Computed values

## an O vacancy with added 2 H near the interface of amorphous HfO2 on amorphous In2O3, 0.0 Å into the amorphous HfO2 from interface 1
r²SCAN results
remark: one site in one model; one charge is only metastable; the glass itself may hold the carrier; the passivant doesn't stay bonded at the defect; a nearby site is lower; a lower state of another sort isn't counted; its depth differs with its charge; the same calculation in HSE06 missed its lab check
transition level above valence band of amorphous In2O3 (+4/+2): 1.69 eV